Simulation summary

- CdHgSSe (P3m1), -0.8% uniaxial strain parallel to [0001]: PBEsol lattice constant a 4.248 Å, lattice constant c 6.856 Å, density 6.570 g/cm³, mean distance to the nearest neighbour 2.560 Å, shortest distance from Cd to its first shell of neighbours 2.529 Å, longest distance from Cd to its first shell of neighbours 2.615 Å
- vanadium(IV) selenide (VSe₂), isolated sheet: PBEsol net magnetic moment 0.10 μB/atom